4H-carborundum, defect pair of a substitutional P impurity at the C site and a C vacancy defect, 4H polytype, charge 0, spin 1/2, on the hexagonal site of C and the quasi-cubic site of C, about Cs symmetry, nucleus: C with 4 Si at 1.86 to 1.90 Å, 1.9 Å from the atom with the most spin, mean of 2 alike | PBEsol on HSE06 geometries (remark: this charge is never the stable one) | carbon-13 contact hyperfine coupling 4.77 MHz | ¹³C anisotropic hyperfine parameter b (A∥ = a + 2b) 1.62 MHz | atomic spin population (Voronoi partitioning) 0.016 electrons